r2SCAN predicts that Au on Zr's site in amorphous ZrB2 (mean over sites) (remark: not checked against measurements; a learned potential made the glass; some hops end in hardly any well; some hops differ from the host atom's; only 2 sites gave a value; sites were chosen for an easy hop of the host's atom) has a vacancy-hop activation energy relative to Zr self-diffusion (migration barrier difference minus binding energy) of -0.81 eV. RPBE on r²SCAN geometries gives Ge_Zr in a-Ni$_{50}$Zr$_{50}$ (average over sites) (remark: the same calculation in r2SCAN missed its lab check; a learned potential made the glass; some hops differ from the host atom's; only 1 site gave a value; sites were chosen for an easy hop of the host's atom) a vacancy-hop activation energy relative to Zr self-diffusion (migration barrier difference minus binding energy) of -0.01 eV.